| formula | space group | case | observed | functional | remark | result |
|---|---|---|---|---|---|---|
| monoclinic Sn₃Ge₇Pb₂ | Cm | - | - | rev-vdW-DF2 | - | formation enthalpy 0.17 eV/atom |
| monoclinic Na₂Li₂HfS₂O₂ | C2/m | - | - | HSE06 hybrid DFT | - | V/N 14.8 Å3/atom |
| rhombohedral Hf₂V₃Rh | R3̄m | -1% biaxial strain in the (0001) plane | - | r2SCAN+SOC | - | density of states within about 0.2 eV of the Fermi energy 0.617 states/eV per atom; energy relative to the unstrained structure 2.636 meV/atom; average in-plane stress (σxx + σyy)/2 (tensile > 0) -2.509 GPa |
| orthorhombic Li₂HgGeS₂Se₂ | Fmm2 | -1% biaxial strain in the (001) plane | - | WC | doubtful | hole effective mass mh* harmonically averaged over directions 1.000 m₀ |
| PbCdSTe | R3m | at 1 GPa | - | HSE06 hybrid DFT | - | relative volume change -1.712 % |
| orthorhombic Sc₃SbIn₂F₁₄ | Imm2 | - | - | HSE06 hybrid DFT | - | calculated electronic band gap 5.02 eV |
| fcc Ar | Fm3̄m | - | electron mass = 0.5 m_e (solid, from Wannier series of Xe impurity, impurity exciton spectra) | LDA+SOC | - | me* 0.61 m₀ |
| rhombohedral Pb₄ZnS₄Se | R3m | - | - | HSE06 hybrid DFT | - | V/N 25.3 Å3/atom |
| monoclinic Sr₂Mg₂ZnGa₃Si₄ | Cm | - | - | HSE06 hybrid DFT | - | calculated electronic band gap 0.00 eV |
| trigonal TlNiInF₆ | P312 | - | - | r2SCAN meta-GGA | - | ρ 5.275 g cm⁻³; a-axis length 5.482 Å; c lattice constant 5.951 Å |
| orthorhombic IrAsTe | Pca2₁ | -2.25% uniaxial strain along [010] | - | WC | doubtful | hole effective mass mh* harmonically averaged over directions 0.323 m₀ |
| monoclinic TiRu₂Al₅ | P2/m | on the lattice of TiNi2Al5 | - | r2SCAN meta-GGA | - | nearest-neighbor distance averaged over all atoms 2.672 Å; ⟨dNN⟩ (Ru site, 12-fold coordination) 2.707 Å |
| rhombohedral H₄PbAsCl₃ | R3 | - | - | DFT (PBEsol) | without LO-TO splitting | highest phonon wavenumber at q = 0 (without LO–TO splitting) 2248 cm^-1 |
| tetragonal BaMnAlIn₂ | P4/mmm | - | - | PET-OMat-S (machine-learned potential) | - | lowest zone-centre optic mode frequency (negative when imaginary) 66.46 cm^-1 |
| cubic Zr₈V₃CrIr₄ | Pm3̄m | - | - | PET-OMat-S (machine-learned potential) | - | arithmetic mean of the Voigt and Reuss shear moduli 55.64 GPa; E_VRH 150.6 GPa; elastic stiffness constant C11 249.4 GPa; elastic stiffness constant C12 132.3 GPa; elastic stiffness constant C44 53.78 GPa; Poisson's ratio (Hill) 0.353 |
| orthorhombic Y₂ScGaN₄ | Pmm2 | - | - | PET-OMat-S (machine-learned potential) | without LO-TO splitting | highest phonon wavenumber at q = 0 (without LO–TO splitting) 596 cm^-1 |
| tetragonal Sr₄Cr₂C | I4₁/amd | - | - | r2SCAN meta-GGA | not the ground state | V/N 33.7 Å3/atom |
| triclinic AlGa₃TeSeS₂ | P1 | P1 order with 50% unlike pairs | - | rev-vdW-DF2 | doubtful: it relaxed to a cell whose proportions differ from the given one's by over 8% | me* 0.19 m₀ |
| rhombohedral CaAu₄Sb₂ | R3̄m | - | - | BEEF-vdW | - | calculated electronic band gap 0.00 eV |
| rhombohedral TiBi₂FeO₆ | R3̄ | +1.5% biaxial strain in the (0001) plane | - | DFT (PBEsol) | - | density of states within about 0.2 eV of the Fermi energy 0.301 states/eV per atom; near-EF spin polarization -99.95 %; largest local magnetic moment (spin contribution) 3.572 μ_B; energy relative to the unstrained structure 3.980 meV/atom; average in-plane stress (σxx + σyy)/2 (tensile > 0) 4.078 GPa |
| tetragonal Zn₄BiSe₂Cl | I4/mmm | - | - | DFT (PBEsol) | - | V/N 19.9 Å3/atom |
| orthorhombic NbIr₂ | Cmcm | on the lattice of CrIr2 | - | r2SCAN meta-GGA | - | density of states within about 0.2 eV of the Fermi energy 0.682 states/eV per atom |
| tetragonal Pb₂AgCuS₂F₂ | P4̄m2 | - | - | TM | doubtful: it includes the strain energy of another functional's geometry | formation enthalpy -1.09 eV/atom |
| orthorhombic TaVNi₆ | Pmm2 | +2.4% biaxial strain in the (010) plane | - | PET-OMat-S (machine-learned potential) | - | energy relative to the unstrained structure 15.77 meV/atom; average in-plane stress (σxx + σyy)/2 (tensile > 0) 8.835 GPa |